[r²SCAN+rVV10//rev-vdW-DF2] surface reaction Al(CH₃)F_ads → Al(CH₃)_ads + F_ads on single-crystal Rh(100) (remark: this method puts whole depositions too far uphill): reaction energy (each species adsorbed separately) = 0.83 eV
[r²SCAN+rVV10//rev-vdW-DF2] surface reaction CH₂CHCH₂_ads → CH₂CHCH_ads + H_ads on single-crystal Ir(100) (remark: not checked against measurements): reaction energy (each species adsorbed separately) = -0.56 eV